Computed values

Calculations on the (110) facet of MgHf₄Zn [P4/mmm] (t_film = 8.9 Å) with DFT-HSE06 (remark: doubtful: it includes the strain energy of another functional's geometry) yield an E_surf of 1.9 J m⁻².
Calculations on the (100) facet of Mg₄RhCu [I422] (t_film = 6.3 Å) with DFT-PBEsol yield an E_surf of 1.3 J m⁻².